First-principles data

We ran r2SCAN+rVV10 on a-La0.5Si0.27Te0.23O1.75 (remark: a learned potential made the glass) and found that its ρ is 5.245 g/cm^3, its elastic modulus (E) is 65.7 GPa, its mean coordination of the cations is 5.58, its average nearest-neighbor bond length is 2.259 angstrom and its formation energy is -2.96 eV atom⁻¹.

When a-Ge7Sb27Te66 is calculated with r2SCAN+rVV10 (remark: a learned potential made the glass), the ρ is 5.782 g/cm^3, the elastic modulus (E) is 19.8 GPa, the average number of nearest neighbors per atom is 2.66, the average nearest-neighbor bond length is 2.864 angstrom and the formation energy is 0.0245 eV atom⁻¹.

When a-Ge23In15Sb24Te38 is calculated with r2SCAN+rVV10 (remark: a learned potential made the glass), the ρ is 5.867 g/cm^3, the elastic modulus (E) is 32.8 GPa, the average number of nearest neighbors per atom is 3.22, the average nearest-neighbor bond length is 2.808 angstrom and the formation energy is -0.0275 eV atom⁻¹.

We ran r2SCAN+rVV10 on a-As31Sb29Se40 (remark: a learned potential made the glass) and found that its ρ is 5.100 g/cm^3, its elastic modulus (E) is 20.0 GPa, its average number of nearest neighbors per atom is 2.65, its average nearest-neighbor bond length is 2.592 angstrom and its formation energy is -0.0556 eV atom⁻¹.

We ran r2SCAN+rVV10 on amorphous Si73Al27 oxynitride with 73% N (remark: a learned potential made the glass) and found that its ρ is 3.031 g/cm^3, its elastic modulus (E) is 216 GPa, its mean coordination of the cations is 4.07, its average nearest-neighbor bond length is 1.757 angstrom and its formation energy is -1.60 eV atom⁻¹.

We ran r2SCAN+rVV10 on a-Zr0.9Al0.1O1.95 (remark: a learned potential made the glass) and found that its ρ is 5.270 g/cm^3, its elastic modulus (E) is 127 GPa, its mean coordination of the cations is 6.27, its average nearest-neighbor bond length is 2.106 angstrom and its formation energy is -3.62 eV atom⁻¹.

We ran r2SCAN+rVV10 on a-Ta0.86Ge0.14O2.43 (remark: a learned potential made the glass) and found that its ρ is 6.909 g/cm^3, its elastic modulus (E) is 82.9 GPa, its mean coordination of the cations is 5.33, its average nearest-neighbor bond length is 1.924 angstrom and its formation energy is -2.86 eV atom⁻¹.

We ran r2SCAN+rVV10 on amorphous Sn42Ga33Zn25 oxide (remark: a learned potential made the glass) and found that its ρ is 6.058 g/cm^3, its elastic modulus (E) is 125 GPa, its mean coordination of the cations is 5.14, its average nearest-neighbor bond length is 2.000 angstrom and its formation energy is -1.80 eV atom⁻¹.

When a-Al0.59Zr0.26Hf0.1Y0.05OxNy (N/(N+O) = 0.26) is calculated with r2SCAN+rVV10 (remark: a learned potential made the glass), the ρ is 4.767 g/cm^3, the elastic modulus (E) is 157 GPa, the mean coordination of the cations is 5.09, the average nearest-neighbor bond length is 1.997 angstrom and the formation energy is -2.87 eV atom⁻¹.

We ran r2SCAN+rVV10 on a-Si0.62B0.21Al0.17O1.81 (remark: a learned potential made the glass) and found that its ρ is 2.217 g/cm^3, its elastic modulus (E) is 61.5 GPa, its mean coordination of the cations is 3.80, its average nearest-neighbor bond length is 1.599 angstrom and its formation energy is -2.89 eV atom⁻¹.

We ran r2SCAN on Al27Mo73 metallic glass (remark: a learned potential made the glass) and found that its ρ is 8.167 g/cm^3, its average number of nearest neighbors per atom is 12.7, its average nearest-neighbor bond length is 2.837 angstrom and its formation energy is 0.0982 eV atom⁻¹.

When a-Ti0.61Al0.39O1.805 is calculated with r2SCAN+rVV10 (remark: a learned potential made the glass), the ρ is 3.734 g/cm^3, the elastic modulus (E) is 143 GPa, the mean coordination of the cations is 5.30, the average nearest-neighbor bond length is 1.900 angstrom and the formation energy is -3.27 eV atom⁻¹.

When a-Ga0.37Sn0.3Si0.22Ge0.11O1.815 is calculated with r2SCAN+rVV10 (remark: a learned potential made the glass), the ρ is 4.690 g/cm^3, the elastic modulus (E) is 85.4 GPa, the mean coordination of the cations is 4.73, the average nearest-neighbor bond length is 1.882 angstrom and the formation energy is -2.06 eV atom⁻¹.

We ran a learned potential on a-La0.5Al0.4Si0.1O1.55 and found that its ρ is 4.743 g/cm^3, its number of atoms per unit volume is 67.53 atoms/nm³ and its average cation CN is 5.534.

We ran r2SCAN+rVV10 on a-In0.56Sn0.37Ge0.07O1.72 (remark: a learned potential made the glass) and found that its ρ is 6.650 g/cm^3, its elastic modulus (E) is 111 GPa, its mean coordination of the cations is 5.73, its average nearest-neighbor bond length is 2.107 angstrom and its formation energy is -1.78 eV atom⁻¹.

We ran r2SCAN on B35Ti33Zr32 metallic glass (remark: a learned potential made the glass) and found that its ρ is 5.393 g/cm^3, its average number of nearest neighbors per atom is 11.4, its average nearest-neighbor bond length is 2.752 angstrom and its formation energy is -0.283 eV atom⁻¹.

When amorphous Zr55Ti24La21 oxide is calculated with r2SCAN+rVV10 (remark: a learned potential made the glass), the ρ is 5.452 g/cm^3, the elastic modulus (E) is 119 GPa, the mean coordination of the cations is 6.57, the average nearest-neighbor bond length is 2.194 angstrom and the formation energy is -3.63 eV atom⁻¹.

We ran r2SCAN+rVV10 on a-Si0.86Al0.14OxNy (N/(N+O) = 0.45) (remark: a learned potential made the glass) and found that its ρ is 2.667 g/cm^3, its elastic modulus (E) is 150 GPa, its mean coordination of the cations is 4.02, its average nearest-neighbor bond length is 1.707 angstrom and its formation energy is -2.02 eV atom⁻¹.

When amorphous Fe55B31W14 is calculated with r2SCAN (remark: a learned potential made the glass), the ρ is 9.538 g/cm^3, the average number of nearest neighbors per atom is 11.6, the average nearest-neighbor bond length is 2.452 angstrom and the formation energy is 0.0585 eV atom⁻¹.

When a-Sn0.72Al0.28O1.86 is calculated with r2SCAN+rVV10 (remark: a learned potential made the glass), the ρ is 5.868 g/cm^3, the elastic modulus (E) is 135 GPa, the mean coordination of the cations is 5.56, the average nearest-neighbor bond length is 2.010 angstrom and the formation energy is -2.09 eV atom⁻¹.

When amorphous Co60Fe29P11 is calculated with r2SCAN (remark: a learned potential made the glass), the ρ is 8.059 g/cm^3, the average number of nearest neighbors per atom is 12.5, the average nearest-neighbor bond length is 2.529 angstrom and the formation energy is -0.0340 eV atom⁻¹.

When a-Al0.58Sc0.34Hf0.08O1.54 is calculated with r2SCAN+rVV10 (remark: a learned potential made the glass), the ρ is 4.014 g/cm^3, the elastic modulus (E) is 148 GPa, the mean coordination of the cations is 5.16, the average nearest-neighbor bond length is 1.955 angstrom and the formation energy is -3.46 eV atom⁻¹.

We ran r2SCAN+rVV10 on a-Al0.79La0.16Ti0.05O1.525 (remark: a learned potential made the glass) and found that its ρ is 3.943 g/cm^3, its elastic modulus (E) is 129 GPa, its mean coordination of the cations is 5.09, its average nearest-neighbor bond length is 1.982 angstrom and its formation energy is -3.33 eV atom⁻¹.

When a-Hf0.48Al0.29Zr0.23O1.855 is calculated with r2SCAN+rVV10 (remark: a learned potential made the glass), the ρ is 7.134 g/cm^3, the elastic modulus (E) is 145 GPa, the mean coordination of the cations is 5.99, the average nearest-neighbor bond length is 2.050 angstrom and the formation energy is -3.57 eV atom⁻¹.

When a-Sn0.6Zn0.33Al0.07O1.635 is calculated with r2SCAN+rVV10 (remark: a learned potential made the glass), the ρ is 6.212 g/cm^3, the elastic modulus (E) is 122 GPa, the mean coordination of the cations is 5.34, the average nearest-neighbor bond length is 2.032 angstrom and the formation energy is -1.81 eV atom⁻¹.

When amorphous Hf55Ta25Al20 oxide is calculated with r2SCAN+rVV10 (remark: a learned potential made the glass), the ρ is 8.178 g/cm^3, the elastic modulus (E) is 140 GPa, the mean coordination of the cations is 5.97, the average nearest-neighbor bond length is 2.033 angstrom and the formation energy is -3.44 eV atom⁻¹.

When amorphous Hf42Zr36Ti22 oxide is calculated with r2SCAN+rVV10 (remark: a learned potential made the glass), the ρ is 6.954 g/cm^3, the elastic modulus (E) is 133 GPa, the mean coordination of the cations is 6.39, the average nearest-neighbor bond length is 2.089 angstrom and the formation energy is -3.61 eV atom⁻¹.

We ran r2SCAN+rVV10 on amorphous Ga13Te65Se22 (remark: a learned potential made the glass) and found that its ρ is 5.409 g/cm^3, its elastic modulus (E) is 21.3 GPa, its average number of nearest neighbors per atom is 2.58, its average nearest-neighbor bond length is 2.678 angstrom and its formation energy is -0.0904 eV atom⁻¹.

When a-Hf0.75Al0.13Ta0.12O1.995 is calculated with r2SCAN+rVV10 (remark: a learned potential made the glass), the ρ is 8.792 g/cm^3, the elastic modulus (E) is 148 GPa, the mean coordination of the cations is 6.21, the average nearest-neighbor bond length is 2.066 angstrom and the formation energy is -3.58 eV atom⁻¹.

When amorphous Ta61Al30Te9 oxide is calculated with r2SCAN+rVV10 (remark: a learned potential made the glass), the ρ is 6.279 g/cm^3, the elastic modulus (E) is 89.9 GPa, the mean coordination of the cations is 5.13, the average nearest-neighbor bond length is 1.917 angstrom and the formation energy is -2.90 eV atom⁻¹.

When a-Hf0.77Si0.23OxNy (N/(N+O) = 0.05) is calculated with r2SCAN+rVV10 (remark: a learned potential made the glass), the ρ is 7.918 g/cm^3, the elastic modulus (E) is 136 GPa, the mean coordination of the cations is 5.78, the average nearest-neighbor bond length is 2.033 angstrom and the formation energy is -3.43 eV atom⁻¹.

We ran r2SCAN+rVV10 on amorphous Zn38In31W20Sn11 oxide (remark: a learned potential made the glass) and found that its ρ is 6.601 g/cm^3, its elastic modulus (E) is 89.6 GPa, its mean coordination of the cations is 5.18, its average nearest-neighbor bond length is 2.035 angstrom and its formation energy is -1.87 eV atom⁻¹.